First-principles data

HF + CF₃COOH (T = 120 °C, p = 15000 Pa) | B3LYP-D3(BJ) (remark: the pressure is the additive's, beside 1,000 Pa of HF) | saddle-point energy with the helper on the nitride surface: -0.45 eV